First-principles data

delafossite PtCoO2, -2% uniaxial deformation along [1-100] | r2SCAN meta-GGA | mean transverse strain 0.547 %
monoclinic SrTiNiAs2 in C2 | r2SCAN meta-GGA | density 5.590 g/cm³ | mean distance to the nearest neighbour 2.585 Å | lattice constant a 5.689 Å | lattice constant b 16.89 Å | lattice constant c 6.988 Å | β of the conventional cell 114.0 °
FeCo2Ni in P4/mmm | GGA-PBEsol | formation energy -0.02 eV per atom
C14H12CoN2O10 in P-1, at 4 GPa | r2SCAN+rVV10 (remark: doubtful) | largest spin moment on one atom 2.665 μB
L12-ordered Fe3Pt, biaxially strained by +1% in the (111) plane, cell otherwise fixed | GGA-PBEsol | magnetic moment 2.12 μB per atom; vs measured: unstrained Fe3Pt (Cu3Au (L1_2) type, ordered, Pm-3m): saturation moment per atom = 2.2 μB (extrapolated to 0 K, magnetization)
rhombohedral Ag2WBr6 in R-3 | DFT-LDA | reflectance at 589 nm 11.38 % | refractive index at 589 nm 1.889 | extinction coefficient at 589 nm 0.424 | refractive index at 193 nm 2.336 | extinction coefficient at 193 nm 1.488
LaRhPtSi2 in P4/nmm | r2SCAN meta-GGA | formation energy -1.19 eV per atom
cubic Li6PO5I in F-43m, +2% (001) biaxial strain | GLLB-SC (remark: doubtful) | hole mass (harmonic mean over directions) 3.064 m_e
monoclinic AsOF in P21, -0.5% (010) biaxial strain | DFT-LDA | calculated smallest direct gap 4.202 eV
trigonal Ti3SbO2 in P-3m1, P = 12 GPa | LDA+U | volume 11.7 Å³ per atom
trigonal PbLa2Se3 in P-3m1 | DFT-LDA (remark: doubtful: it includes the strain energy of another functional's geometry) | formation energy -1.46 eV per atom
orthorhombic TaVO5 in Pmc21, +1.5% (001) biaxial strain | GGA-PBEsol | electron effective mass 1.56 electron masses
monoclinic SrCa4MgS6 in C2/m | PBEsol+D3 | hole mass (harmonic mean over directions) 0.483 m_e
In2AlN3 in I4/mmm | r2SCAN meta-GGA | volume 11.4 Å³ per atom
C8H2F4O4 in C2/m, at 4.5 GPa | r2SCAN+D3(BJ) | electron effective mass 3.00 electron masses
Zr2PdNiSi4 in Pm | GGA-PBEsol | volume 15.4 Å³ per atom
orthorhombic Al4N2AsSb in Pmm2, -1% (100) biaxial strain | optB88-vdW | density of states within about 0.2 eV of the Fermi level 0.231 states/eV per atom
SnZn5S2Se4 in C2/m | PET-MAD-S 1.6 (machine-learned potential) (remark: without LO-TO splitting) | highest zone-center phonon 261 cm⁻¹
cubic MnNbCo4 in F-43m | GGA-PBEsol | magnetic moment 1.18 μB per atom
HT-TiPtGe in Pnma, +3% shear strain between [001] and [100] | GGA-PBEsol | energy relative to the unstrained cell 3.843 meV/atom | shear stress 2.672 GPa
tetragonal Mg2ZrCu4Ge in P4/mmm | HSE06 hybrid DFT | volume 15.7 Å³ per atom
monoclinic ordered Hf0.625Zr0.375N in P2/m, -1.5% (001) biaxial strain | MACE-MPA-0 (machine-learned potential) | volume 11.7 Å³ per atom
rhombohedral SnGeSeTe in R3m | rVV10 | volume 29.2 Å³ per atom
tetragonal YCu4Al2 in I4/mmm, -1.2% (001) biaxial strain | PET-MAD-S 1.6 (machine-learned potential) | volume 14.5 Å³ per atom